DFT results

r2SCAN run on ScPd8Ga2 in C2/m finished: mean Bader basin volume (Sc) = 10.0 Å³, mean Bader basin volume (Pd) = 16.7 Å³, mean Bader basin volume (Ga) = 11.4 Å³
r2SCAN run on Ac1 I1 O5 in C2/c, monoclinic finished: electrons per atom (filled shells, Ac 6d) = 1.0, band centre from the valence band top (filled shells, Ac 6d) = -2.96 eV, electrons per atom (filled shells, Ac 5f) = 0.4, band centre from the valence band top (filled shells, Ac 5f) = -2.24 eV, electrons per atom (filled shells, I 5p) = 1.4, band centre from the valence band top (filled shells, I 5p) = -6.16 eV
HSE06 run on C1 La6 N2 O2 in C2/m, monoclinic finished: calculated band gap = 0.00 eV
r2SCAN run on Hf1 Mo6 V5 in Immm, orthorhombic finished: wavelength (dip in reflectance) = 440 nm, reflectance (dip in reflectance) = 55 %
r2SCAN run on HfMnRuRh in F-43m finished: mean Bader charge (Hf) = 1.65 e, mean Bader charge (Mn) = 0.68 e, mean Bader charge (Ru) = -1.12 e, mean Bader charge (Rh) = -1.21 e
r2SCAN run on Mg3Ag in P63/mmc finished: nearest neighbours (Mg–Ag) = 2.98 Å
HSE06 run on Ho6 Np1 O12 in R-3, rhombohedral (remark: 4f levels left out) finished: calculated band gap = 3.82 eV
r²SCAN+U run on Ce1 Fr2 I6 Li1 in Fm-3m, cubic finished: distance to the next valence band of its spin = 0.42 eV, distance to the valence top of the other spin = 0.43 eV
r²SCAN+rVV10 run on C21H13N3O2 in P-1, triclinic finished: nearest neighbours (C–H) = 1.08 Å, nearest neighbours (C–O) = 1.22 Å, nearest neighbours (C–N) = 1.30 Å, nearest neighbours (C–C) = 1.37 Å
r²SCAN+rVV10 run on Mn1 Te3 Zn2 in Cc, monoclinic finished: mean Bader basin volume (Zn) = 16.9 Å³, mean Bader basin volume (Mn) = 17.1 Å³, mean Bader basin volume (Te) = 41.1 Å³
r2SCAN run on Ca1 In7 Pt2 in I4/mmm, tetragonal finished: energy of formation = -0.48 eV per atom
r2SCAN run on O1 Sc2 Si2 Y2 in I4/mmm, tetragonal finished: mean Bader basin volume (Y) = 17.5 Å³, mean Bader basin volume (Sc) = 10.8 Å³, mean Bader basin volume (Si) = 34.2 Å³, mean Bader basin volume (O) = 11.9 Å³
r2SCAN run on Pt1 Rh2 Ti1 in P4/mmm, tetragonal finished: mean Bader charge (Ti) = 1.61 e, mean Bader charge (Rh) = -0.38 e, mean Bader charge (Pt) = -0.84 e
r2SCAN run on F2 Sr2 Te1 in I4/mmm, tetragonal finished: mean electron mass = 1.10 electron masses
r²SCAN+rVV10 shifted to the HSE06 gap run on Cd1 Cl6 K1 Pu1 in P-31c, trigonal finished: onset of direct absorption at 1 per μm = 5.49 eV, calculated onset above band gap = 1.82 eV, onset of direct absorption at 10 per μm = 5.84 eV, direct absorption at 589 nm = 0.00 per μm, efficiency of an ideal solar cell 0.5 μm thick by direct absorption = 0.0 %
r²SCAN+U run on Cu1 Mg1 O8 Se2 in P2_1/c, monoclinic finished: nearest neighbours (Se–O) = 1.62 Å, nearest neighbours (Cu–O) = 1.91 Å, nearest neighbours (Mg–O) = 2.02 Å